wurtzite aluminum nitride in P6₃mc, oxygen on the nitrogen site adjacent to sulfur on the nitrogen site, charge +1, spin 1/2, about C1 symmetry, nucleus: Al with 3 N at 1.88 to 1.91 Å and 1 O at 2.04 Å, 2.69 Å from the atom with the most spin; HSE06 (remark: this charge is never the stable one; the isotropic part lacks core polarization); isotropic ²⁷Al hyperfine coupling a 116 MHz; axial ²⁷Al hyperfine coupling b (A∥ = a + 2b) 16.3 MHz